When a (100) slab of Co₃PtPd₂ (film thickness ~11 Å, plane indexed on the ordered lattice) is calculated with HSE06, the calculated energy band gap is 0.00 eV. When ordered CdSn₀.₂₅Ge₀.₇₅As₂ (C2, #5) is calculated with PET-MAD-S 1.6 (machine-learned potential), the S-wave velocity of the polycrystalline material is 2.231 km/s and the θ_D from the mean sound velocity is 250.3 K. We ran r2SCAN+D3(BJ) on an isolated sheet of Sb₂SeTe₂ (P2₁/m, #11) (1L) and found that its EA is 4.30 eV. When Fe13SnGe2 (P4/mmm) is calculated with SCAN+rVV10 (remark: doubtful: it includes the strain energy of another functional's geometry), the ΔE_f is -0.08 eV per atom. We ran r2SCAN+SOC on the neutral vanadium vacancy (Vac_{V}) in TiV₂Sb (P4₂/mmc, #131) (32-atom host supercell) and found that its density of states N(E) averaged over approximately E_F ± 0.4 eV is 1.085 states/eV per atom. When the (010) surface of zirconia (ZrO₂) (C2/m, #12) (10.4 Å thin film) is calculated with SevenNet-0+D3(BJ) (machine-learned potential), the specific surface energy is 1.60 J/m². Experiment gives ZrO2 (monoclinic, P21/c) a mean surface energy of 3.4 J/m² (surface enthalpy, anhydrous surface, averaged over facets, calorimetry on nanoparticles). We ran r2SCAN+D3(BJ) on a substitutional phosphorus impurity at the tellurium site (PTe) (site 2 of 3) in 1T'-tantalum ditelluride (C2/m, #12) (substitution level 1/18) (remark: doubtful: the cells may differ in a second way, such as a distortion that only some of them made, so their differences needn't come from the stated change) and found that its substitution energy is 0.38 eV. We ran r2SCAN+SOC on a Pd₆Ge₂Sb(101̄0) slab (P6̄2m, #189) (12.3 Å thin film) (remark: doubtful: it includes the strain energy of another functional's geometry) and found that its specific surface energy is 1.34 J/m².